Simulation summary

Compound & Space group & Method & Remark & Formation energy [eV per atom] \\
\hline
KBiSTe & R3m & RPA@r2SCAN & - & -0.82 \\
MnCoPtAl & F4̄3m & DFT (PBEsol) & - & -0.51 \\
MgWPd6 & P4/mmm & hybrid DFT (HSE06) & - & -0.40 \\
TiIrCu & I4mm & DFT (PBEsol) & - & -0.48 \\
ordered In₀.₄Ga₀.₆Sb₀.₂As₀.₈ & R3m & revTPSS & doubtful: it includes the strain energy of another functional's geometry & -0.16 \\
MnWF₆ & R3̄ & hybrid DFT (HSE06) & - & -2.68 \\
MnZnP2O7 & C2 & DFT (PBEsol) & - & -2.01 \\
YLu₃Sb₂Se₂ & Cm & DFT (r2SCAN) & - & -1.56 \\